DFT results

r²SCAN gives ScZn12 [I4/mmm] a ħω_p of 5.8 eV, an rms Fermi velocity of 1.02 ×10⁶ m/s, a sum of the spin-up and spin-down DOS at the Fermi energy of 0.18 per eV per atom, an electron–phonon coupling constant λ of 0.28, an electron-phonon coupling parameter for transport of 0.30 and a phonon energy at 50% of the integrated transport EPC strength λ_tr of 12 meV. GGA-PBEsol predicts that Ni₃Pt [No. 139] has a Drude plasma energy ħω_p in the majority-spin channel of 3.9 eV, a density of states at the Fermi energy in the majority spin channel of 0.23 per eV per atom, a majority-spin electron–phonon coupling constant λ of 0.089, a spin-resolved λ_tr for the majority channel of 0.095, a minority-spin plasma energy of 3.9 eV and a minority-spin density of states at the Fermi level of 1.48 per eV per atom. PBEsol with spin–orbit coupling gives Pd₅TlAs [No. 123] a ħω_p of 3.1 eV, an rms Fermi velocity of 0.64 ×10⁶ m/s, a logarithmic moment ω_ln of the Eliashberg function of 13 meV, an Allen–Dynes root-mean-square phonon frequency ω_2 of 15 meV, a product λ⟨ω²⟩ of electron-phonon coupling strength and mean-square phonon energy of 25 meV² and a λ-weighted median phonon energy of 13 meV. PBEsol with spin–orbit coupling gives CaLaPtZn [No. 38] a ħω_p of 3.0 eV, an rms Fermi velocity of 0.36 ×10⁶ m/s, a logarithmic moment ω_ln of the Eliashberg function of 8.4 meV, an Allen–Dynes root-mean-square phonon frequency ω_2 of 11 meV, a product λ⟨ω²⟩ of electron-phonon coupling strength and mean-square phonon energy of 75 meV² and a λ-weighted median phonon energy of 8.2 meV. PBEsol with spin–orbit coupling gives CaPtSi [No. 198] a ħω_p of 2.7 eV, an rms Fermi velocity of 0.55 ×10⁶ m/s, a logarithmic moment ω_ln of the Eliashberg function of 13 meV, an Allen–Dynes root-mean-square phonon frequency ω_2 of 21 meV, a product λ⟨ω²⟩ of electron-phonon coupling strength and mean-square phonon energy of 99 meV² and a λ-weighted median phonon energy of 13 meV. r²SCAN predicts that Ba3Al5 [P63/mmc] has a ħω_p of 2.5 eV, an rms Fermi velocity of 0.36 ×10⁶ m/s, a logarithmic moment ω_ln of the Eliashberg function of 9.7 meV, an Allen–Dynes root-mean-square phonon frequency ω_2 of 14 meV, a product λ⟨ω²⟩ of electron-phonon coupling strength and mean-square phonon energy of 200 meV² and a λ-weighted median phonon energy of 8.8 meV. r²SCAN gives YAg [Pm-3m] a ħω_p of 5.1 eV, an rms Fermi velocity of 0.65 ×10⁶ m/s, a logarithmic moment ω_ln of the Eliashberg function of 9.2 meV, an Allen–Dynes root-mean-square phonon frequency ω_2 of 12 meV, a product λ⟨ω²⟩ of electron-phonon coupling strength and mean-square phonon energy of 46 meV² and a λ-weighted median phonon energy of 8.5 meV. r²SCAN predicts that Ti₅Ge₃N [No. 193] has an a-axis plasma energy of 2.2 eV and a plasma energy along the c axis of 3.1 eV. r²SCAN predicts that Y₃Ag₄Ge₄ [No. 71] has a ħω_p of 3.0 eV, an rms Fermi velocity of 0.58 ×10⁶ m/s, a logarithmic moment ω_ln of the Eliashberg function of 11 meV, an Allen–Dynes root-mean-square phonon frequency ω_2 of 14 meV, a product λ⟨ω²⟩ of electron-phonon coupling strength and mean-square phonon energy of 50 meV² and a λ-weighted median phonon energy of 13 meV. r²SCAN gives PtGa [P213] a ħω_p of 3.3 eV, an rms Fermi velocity of 0.55 ×10⁶ m/s, a logarithmic moment ω_ln of the Eliashberg function of 12 meV, an Allen–Dynes root-mean-square phonon frequency ω_2 of 15 meV, a product λ⟨ω²⟩ of electron-phonon coupling strength and mean-square phonon energy of 54 meV² and a λ-weighted median phonon energy of 11 meV. PBEsol with spin–orbit coupling predicts that CaIrSn₂ [No. 63] has a ħω_p of 3.6 eV, an rms Fermi velocity of 0.52 ×10⁶ m/s, a sum of the spin-up and spin-down DOS at the Fermi energy of 0.40 per eV per atom, an electron–phonon coupling constant λ of 0.32, an electron-phonon coupling parameter for transport of 0.32 and a phonon energy at 50% of the integrated transport EPC strength λ_tr of 14 meV. r²SCAN predicts that BaCu₂Sb₂ [No. 129] has a ħω_p of 4.5 eV, an rms Fermi velocity of 0.79 ×10⁶ m/s, a logarithmic moment ω_ln of the Eliashberg function of 10 meV, an Allen–Dynes root-mean-square phonon frequency ω_2 of 12 meV, a product λ⟨ω²⟩ of electron-phonon coupling strength and mean-square phonon energy of 41 meV² and a λ-weighted median phonon energy of 11 meV. r²SCAN gives ScCu₂Si₂ [No. 139] a ħω_p of 4.5 eV, an rms Fermi velocity of 0.75 ×10⁶ m/s, a logarithmic moment ω_ln of the Eliashberg function of 23 meV, an Allen–Dynes root-mean-square phonon frequency ω_2 of 29 meV, a product λ⟨ω²⟩ of electron-phonon coupling strength and mean-square phonon energy of 150 meV² and a λ-weighted median phonon energy of 22 meV. r²SCAN predicts that Y₂Ni₂In [No. 65] has an a-axis plasma energy of 5.2 eV, a Drude plasma frequency along b of 2.6 eV and a plasma energy along the c axis of 4.8 eV. r²SCAN gives HoNi₄As₂ [No. 136] an a-axis plasma energy of 2.4 eV and a plasma energy along the c axis of 3.6 eV. GGA-PBEsol gives MnCoRhGe [No. 216] a Drude plasma energy ħω_p in the majority-spin channel of 4.7 eV, a density of states at the Fermi energy in the majority spin channel of 0.26 per eV per atom, a majority-spin electron–phonon coupling constant λ of 0.27 and a spin-resolved λ_tr for the majority channel of 0.27.